Calculated properties

- amorphous In-Ga-Zn-O (In:Ga:Zn = 4:1:1), O atom (bonded to 3 In; 2.80 Å from the defect) at an O vacancy (charge 0; the missing O was bonded to 4 In; nearest metals In at 2.0 Å, In at 2.1 Å, In at 2.5 Å, In at 2.7 Å and Ga at 3.4 Å): DFT (r2SCAN) (remark: not checked against measurements; a learned potential made the glass; with the core hole its sign may differ) initial-state O 1s binding-energy shift (relative to its element's mean in the defect-free film) -0.16 eV, initial-state O 1s binding-energy shift (relative to the same atom without the defect) 0.48 eV